First-principles data

According to r²SCAN, Cs₃Hg₂CdF₉ (space group P3̄m1, trigonal) has a VB1–VB2 splitting of 0.00 eV.
According to r²SCAN+rVV10, CsZnO (space group Immm, orthorhombic) has a VB1–VB2 splitting of 0.93 eV.
At the r²SCAN level, C-type RhP₃O₉ shows a VB1–VB2 splitting of 0.01 eV.
According to r²SCAN, AgZnGaF₆ (space group P3̄1c, trigonal) has a VB1–VB2 splitting of 0.00 eV.
According to r²SCAN, Tl₃BS₃ (space group P2₁/m, monoclinic) has a VB1–VB2 splitting of 0.34 eV.
At the r²SCAN+rVV10 level, Cs2KLaBr6 (space group P21/c) shows a VB1–VB2 splitting of 0.00 eV.
According to r²SCAN, Na6CdSi2 (space group C2/m) has a VB1–VB2 splitting of 0.33 eV.
At the r²SCAN+rVV10 level, C16H12FeN8 (space group C2/c) shows a VB1–VB2 splitting of 0.08 eV.
At the r²SCAN+rVV10 level, Sr5Sn2Te2 (space group Cmce) shows a VB1–VB2 splitting of 0.00 eV.
According to r²SCAN+rVV10, NbHPo₂ (space group R3m, rhombohedral) has a VB1–VB2 splitting of 1.54 eV.
According to r²SCAN+rVV10, KSrTbBr₆ (space group P3̄1c, trigonal) has a VB1–VB2 splitting of 0.00 eV.
At the r²SCAN+rVV10 level, SnP₂O₆F₂ (space group P3̄, trigonal) shows a VB1–VB2 splitting of 0.02 eV.
At the r²SCAN+rVV10 level, RbSiSe₃ (space group P1̄, triclinic) shows a VB1–VB2 splitting of 0.11 eV.
According to r²SCAN, CaPt(PO₄)₂ (space group P3̄, trigonal) has a VB1–VB2 splitting of 0.11 eV.
According to r²SCAN, MgV₂Co₃Sb₃ (space group Cc, monoclinic) has a VB1–VB2 splitting of 0.00 eV.
According to r²SCAN, NaTlHfF₆ (space group P3̄1c, trigonal) has a VB1–VB2 splitting of 0.36 eV.